| crystal | space group | method | average QTAIM atomic volume of Mo [Å³] | average QTAIM atomic volume of Ni [Å³] | average QTAIM atomic volume of Cu [Å³] |
|---|---|---|---|---|---|
| MoNi5Cu2 | I4/mmm, tetragonal | DFT (r2SCAN) | 12.6 | 11.0 | 11.2 |